Computed values

DFT (r2SCAN) run on tantalum on the Ni sublattice at the Σ3 (111)[1-10] symmetric tilt grain boundary in NiAl with the CsCl structure, solute concentration per unit boundary area: 3.52 nm⁻² (remark: the solute changed the boundary's structure) finished: closest Ta-Ni approach = 2.48 Å, closest Ta-Al approach = 2.65 Å, net atomic charge of the Ta solute from Bader analysis = 0.31 e, GB expansion along the plane normal, referenced to the clean GB = 0.29 Å